First-principles data

P63/mmc PtSb(10-10) on Fm-3m Na2O(111) by r²SCAN+rVV10 (remark: this method failed a lab check: work of separation) -> work of separation (WoS) 0.55 J m-2
film of hexagonal CrSb(0001) on chalcopyrite AgGaTe2(110) by r²SCAN+rVV10 (remark: this method failed a lab check: work of separation) -> work of separation (WoS) 1.49 J m-2
film of tetragonal FeNi(001) on tetragonal SrWO4(001) by r²SCAN+rVV10 (remark: this method failed a lab check: work of separation) -> work of separation (WoS) 0.89 J m-2
InxAl1−xAs (x = 0.375)–InAs1−xPx (x = 0.625) heterointerface, pseudomorphic on InP(001) by HSE06+SOC -> conduction band offset of the second layer with respect to the first layer -0.577 eV, valence band offset of the first layer with respect to the second layer -0.078 eV, calculated Eg(first layer) 1.611 eV, calculated Eg(second layer) 0.956 eV
AuGa2 on ZnO(000-1) by r²SCAN -> interfacial energy γ 0.73 J m-2
K(110) bonded to Sc2O3(110) by r²SCAN+rVV10 with HSE06 band edges -> barrier height ΦBn 1.07 eV
Si→Ga substitution at the Sc3Si5(11-20)/Si(001) junction interface, 1.12 x 10^14 cm^-2 by r²SCAN (remark: a lone dopant may differ; an idealized interface; this method failed its lab check) -> site energy w.r.t. the main interface site (substitutional, bulk-like Si) 1.06 eV, relative energy (Si site in the 7th atomic layer of Si vs. main interface site) 0.86 eV, energy difference ΔE (substitutional site in the 3rd Si atomic plane minus main interfacial site) 0.41 eV, solute energy relative to the main interface site (Si site, second atomic layer on the Si side) 0.14 eV, energy on the substitutional site in the first atomic layer of Si relative to the main interface site 0.00 eV, energy on the Si site in the first atomic layer of Sc3Si5 relative to the main interface site 0.19 eV
LaIr5 in contact with AlSb(001) by r²SCAN with HSE06 band edges (remark: this method failed its lab check) -> barrier height ΦBn 0.86 eV, barrier height ΦBp 0.71 eV
R-3m GeSb2Te4(0001) on Fm-3m BaTe(100) by r²SCAN+rVV10 with HSE06 band edges -> valence band offset of the film with respect to the substrate 0.51 eV
Al(001) bonded to ScB2(10−11) by r²SCAN+rVV10 -> interfacial cleavage energy 2.69 J m-2, effective work of adhesion min(W_sep, 2γ_metal) 2.39 J m-2, equilibrium wetting angle θeq 0 deg, vertical distance across the interface 1.75 Å
CdS0.4375Se0.4375Te0.125–InAs heterointerface, pseudomorphic on GaSb(110) by HSE06+SOC (remark: this method failed a lab check: barrier for electrons) -> conduction band offset of the second layer with respect to the first layer -0.353 eV
Co_Ni at the NiSi2(110)/Si(110) interface, 1.59 x 10^14 cm^-2 by r²SCAN (remark: an idealized interface; this method failed its lab check) -> energy change on moving from the main interface site to an interstitial site in the bulk of silicon 3.01 eV, energy on the Ni site in the first atomic layer of NiSi2 relative to the main interface site 0.26 eV, E(Ni site, 2nd NiSi2 atomic layer) − E(main interface site) 0.00 eV, E_rel (Ni site, NiSi2 interior, main interface site = 0) -0.11 eV